First-principles data

chalcopyrite BeSnAs2 by hybrid DFT (HSE06) => theoretical min. direct gap 1.55 eV
Li3Ti2V3FeCo4Ge5 (space group Imm2, #44) by r2SCAN+rVV10 => heat of formation -0.39 eV per atom
manganese indium oxide (Mn2InO5) (space group Pbam, #55) by r2SCAN+U => magnetization M 0.00 Bohr magnetons per atom
cubic Laves phase TaCr2(311) slab, treated as non-magnetic by DFT (LDA) => surface energy γ 3.67 J m-2
Ba2Pd intermetallic (space group P4_2/mnm, #136) by DFT (r2SCAN) => width of the energy window where the principal components of Re ε differ in sign 0.00 eV, C* 24, CIE 1976 lightness (L*) 74, a* (+ red, − green) 8, colour coordinate b* 23, smallest principal plasma frequency ħω_p 1.73 eV
scandium titanium nitride (Sc2TiN3) (space group P-3m1, #164), spin-orbit: if heavy by isotropic Eliashberg theory in r2SCAN => Tc (iso. Eliashberg, r2SCAN, incl. any SOC correction) 0.4 K
BaSe2 (barium diselenide) (space group C2/c, #15) by hybrid DFT (HSE06) => theoretical energy band gap 1.62 eV
Sr2TiWO6 (space group Fm-3m) by DFT (r2SCAN) => heat of formation -3.04 eV per atom